Compound & Method & Result \\
\hline
P_Ge at the a-Ti$_{0.50}$(Si,Ge)0.50/Si$_{0.5}$Ge$_{0.5}$ contact (plane 5, site 3, 3 Ge + 1 Si neighbours, sample 9) & HSE06 with spin–orbit coupling & E$_{seg}$ (bulk → site) -0.34 eV; change in electron Schottky barrier height -0.959 eV \\
Si diffusion at the SiO$_2$/Si(111) interface via the O–Si⁴⁺–O path (model A, hop around site 1, ∠Si–O–Si = 117° and 117°) & PET-MAD (a learned potential) & E$_{form}$ vs. the atom in crystalline Si 3.83 eV; energy difference for the hop (final minus initial) -1.12 eV \\
a Σ5(210) grain boundary in Rh with its tight atom taken out, in a 2-fold cell & r2SCAN (our DFT code, on a learned potential's structure) & area-specific resistance (ASR) 0.468 fΩ m² \\
B_Si at the a-Ti$_{0.33}$Si$_{0.67}$/Si contact (plane 3, site 2, 4 Si neighbours, sample 3) & r²SCAN & volume change on adding the dopant -10.1 Å^3; residual energy E$_{res}$ after removing the dopant 0.0012 eV; magnitude of the residual volume change after removing the dopant 0.0095 Å^3 \\
Sb for Si in plane 3 (site 3, with 4 Si as neighbours) at a contact of amorphous Ni0.50Si0.50 on Si, sample 4 & HSE06 with spin–orbit coupling & E$_{seg}$ (bulk → site) -0.835 eV; change in electron Schottky barrier height -0.824 eV \\
P-doped a-Ti$_{0.50}$Si$_{0.50}$/Si contact (wide sample 4, dopant on Si site 8 in the film, next to 4 Ti + 5 Si) & r²SCAN & volume change on adding the dopant 8.76 Å^3; residual energy E$_{res}$ after removing the dopant 0.00091 eV; magnitude of the residual volume change after removing the dopant 0.12 Å^3 \\
Sb for Si in plane 3 (site 2, with 1 Ge and 3 Si as neighbours) at a contact of amorphous Ti0.33(Si,Ge)0.67 on Si0.5Ge0.5, sample 4 & HSE06 with spin–orbit coupling & E$_{seg}$ (bulk → site) -0.54 eV; change in electron Schottky barrier height -0.459 eV \\
+2%-strained Ag(1 ML)/Au(111) surface with adsorbed oxygen & PET-MAD (a learned potential) & ΔE$_{ads}$(O, θ = 1/4 ML) -1.55 eV; incremental adsorption energy of O from 1/4 to 1/2 ML coverage -0.393 eV; differential O adsorption energy from 1/2 to 1 ML 0.84 eV; ν(O–surface) at 1/4 ML coverage 351 cm^-1 \\
O adsorbed on monolayer Pd on Ru(0001) after exposure to 1 L of O$_2$ at 450 K & the mean of r2SCAN and BEEF-vdW & differential O adsorption energy at the final coverage -0.765 eV; average adsorption energy per O atom -0.759 eV \\
Ga in a void on the film side of the a-Ti$_{0.50}$Ge$_{0.50}$/Ge interface (sample 4, site 1, neighbors: 4 Ge) & r2SCAN (VASP, relaxed) & E$_{seg}$ (bulk → site) 0.53 eV; change in electron Schottky barrier height -0.142 eV; volume change on adding the dopant 3.17 Å^3 \\
B_Si at the a-Hf$_{0.50}$Si$_{0.50}$/Si contact (plane 4, site 2, 4 Si neighbours, sample 1) & r²SCAN & volume change on adding the dopant -10.7 Å^3; residual energy E$_{res}$ after removing the dopant 0.00070 eV; magnitude of the residual volume change after removing the dopant 0.19 Å^3 \\
the insertion of Ga(SH) into H3Sn-SnH3 & MP2 (Psi4) & energy of the insertion transition state relative to the free reactants 79.07 kJ/mol; E(products) − E(reactants) -73.53 kJ/mol; singlet–triplet splitting of the attacking species 275.31 kJ/mol \\